When Li2 Nb1 O6 Ta1 (space group R-3) (+2% uniaxial strain along [1-100]) is calculated with PW91 (remark: doubtful), the harmonic mean of the directional hole effective masses is 1.859 m_e.

We ran DFT-LDA on C2 N4 Nb3 Ti3 (space group P3m1) and found that its V/N is 9.9 Å3/atom.

We ran DFT (PBE) on Ba2 La1 O6 Ta1 (space group C2/m) and found that its V/N is 16.4 Å3/atom.

We ran optB88-vdW on Cd3 Y1 (space group Fm-3m) (at 4 GPa) and found that its density of states N(E) averaged over approximately EF ± 0.2 eV is 0.330 states/eV per atom and its avg. Fermi velocity vF is 8.253 10⁵ m/s.

We ran DFT (PBE) on MoRe (space group P3m1) (at 16 GPa) and found that its V/N is 14.7 Å3/atom.

When MnCl2 (space group C2/m) is calculated with DFT-LDA, the total magnetic moment per atom is 0.00 μ_B/atom.

We ran GW (G₀W₀@PBE) on Al1 Ga1 In2 O6 (space group R3) and found that its theoretical electronic band gap is 3.71 eV.

When B2 Si1 Ta3 (space group P-3m1) is calculated with RPBE, the theoretical electronic band gap is 0.00 eV.